| compound | space group | case | method | remark | result |
|---|---|---|---|---|---|
| Ti2NbAl3 | P-3m1 | - | HSE06 | doubtful: it includes the strain energy of another functional's geometry | formation energy -0.3 eV per atom |
| SnGe8C | R3m | (11-20) face, 5.9 Å thin film | SOGGA | - | density of states N(E) averaged over approximately EF ± 0.2 eV 0.261 states/eV per atom |
| MnPd5S | P4/mmm | Mg substituting for Mn, 1 in 4 | HSE06 | - | total magnetic moment per cell 14.79 Bohr magnetons; max. atomic spin moment ms 4.432 Bohr magnetons |
| Ti2TaNb3 | P-1 | (010) face, 10.7 Å thin film | r2SCAN | - | average nearest-neighbor distance 2.704 angstrom; distance between the top and bottom atomic planes of the slab 9.109 angstrom; minimum distance between any two atoms 2.601 angstrom |
| La3CrAlS7 | P63 | Cl_S (site 1 of 3), on 1 of 14 sublattice sites | PBEsol | doubtful: the moment doesn't fit the electron count, so bands are partly filled on this k-mesh | calculated energy separation between the highest filled and lowest empty states 0.000 eV |
| Ag3CuCl4 | I-42m | Mn substituting for Cu, 1 in 4 | PBEsol | doubtful: the moment doesn't fit the electron count, so bands are partly filled on this k-mesh | total magnetic moment per cell 4.815 Bohr magnetons; max. atomic spin moment ms 4.220 Bohr magnetons |
| In3B3P5As | P3m1 | Ga_B (next to 3 As and 1 P), on 1 of 9 sublattice sites | PET-OMat-S (machine-learned potential) | - | ΔE_sub -1.1 eV |
| ScTi2Al4 | I4/mmm | - | PBEsol | - | density of states N(E) averaged over approximately EF ± 0.4 eV 0.901 states/eV per atom |
| InAl3PAs3 | R3m | (11-20) face, 4.1 Å thin film | r2SCAN | - | EA 3.6 eV |
| Nb2TiVS2O6 | Amm2 | - | PBEsol | - | volume per atom 12 Å^3/atom |
| TeAsI | P21/m | - | rVV10 | - | wavenumber of the lowest-lying optical phonon at the Brillouin zone centre (negative if imaginary) 53.69 1/cm |
| RaSr2F6 | I4/mmm | (100) face, 6.3 Å thin film | HSE12 | - | calculated E_gap 7.3 eV |
| K4IBrCl2F4 | Amm2 | - | PBEsol | - | directional harmonic mean hole mass ⟨1/mh*⟩⁻¹ 1.500 m_0; K2BrClF2–K2IClF2 mixing energy (I4mm endmembers as reference) -0.566 meV/atom |
| SnPt3S8 | - | Sn_Pt^{0} (site 1 of 2) in a sheet, cell size N_atoms = 36 | r2SCAN | - | valence band maximum below the vacuum level 6.5 eV |
| Hf6GaBi2 | P-62m | (10-10) face, 13.1 Å thin film | r2SCAN+SOC | doubtful: it includes the strain energy of another functional's geometry | surface formation energy 1.4 J m-2 |
| La3Cu2Sn2 | Immm | (100) surface, 4.4 Å film | PBEsol | - | total magnetic moment per atom 0.1 Bohr magnetons per atom |